With vdW-DF2, we obtain for Nb3Cr intermetallic in C2/m, #12 a computed E_g of 0.00 eV.

With PBEsol, we obtain for the (10-11) facet of Ag7In6 intermetallic in R-3m, #166 (t_film = 14.4 Å) a computed E_g of 0.00 eV.

Calculations on K3InBr4 in I4/mmm with HSE06 yield a computed E_g of 3.19 eV.

With r2SCAN, we obtain for the (100) surface of TiPtSi2 in Pmn21 (4.0 Å film) a computed E_g of 0.00 eV.

With LDA, we obtain for the (11-20) surface of NaIrS2 in P-3m1 (3.6 Å film) a computed E_g of 0.00 eV.

Calculations on the (1 0 1) facet of MoSi2-type Ti2Pd in I4/mmm, #139 (t_film = 8.8 Å) with mBEEF yield a computed E_g of 0.00 eV.

With PBEsol, we obtain for the (1 0 1) facet of Hf4SiP in P4/mcc, #124 (t_film = 10.1 Å) a computed E_g of 0.00 eV.

With HSE06, we obtain for the (0 1 0) facet of Mg2ZnO3 (magnesium zinc oxide) in Cmmm, #65 (t_film = 6.4 Å) a computed E_g of 2.98 eV.

Calculations on VNi2Zn intermetallic in P4/mmm, #123 with HSE06 yield a computed E_g of 0.00 eV.

With GAM, we obtain for the (10-10) surface of CsInBr3 in R-3 (9.4 Å film) a computed E_g of 1.31 eV.

With HSEsol, we obtain for wurtzite cadmium oxide a computed E_g of 1.00 eV. In experiments on CdO (Fm-3m), the optical gap is 2.5 eV.

Calculations on the (1 0 0) facet of RuCo2Ni2 intermetallic in C2/m, #12 (t_film = 3.6 Å) with HISS yield a computed E_g of 0.00 eV.